First-principles data

Crystal & System & Theory & Remark & Result \\
\hline
V at an W site in a-W39Si23N38 & site-averaged & r2SCAN & not checked against measurements; a learned potential made the glass; sites were chosen for an easy hop of the host's atom & binding energy with an adjacent tungsten vacancy, positive when binding is favorable -0.22 eV; vacancy exchange barrier with a neighboring W vacancy 0.99 eV; ΔEa vs W self-diffusion, vacancy hop (barrier difference − binding) -0.26 eV \\
Mg at an W site in a-W50Si20N30 & site-averaged & RPBE on r2SCAN geometries & not checked against measurements; a learned potential made the glass; only 2 sites gave a value; sites were chosen for an easy hop of the host's atom & binding energy with an adjacent tungsten vacancy, positive when binding is favorable 0.31 eV; ΔEa vs W self-diffusion, vacancy hop (barrier difference − binding) -1.79 eV \\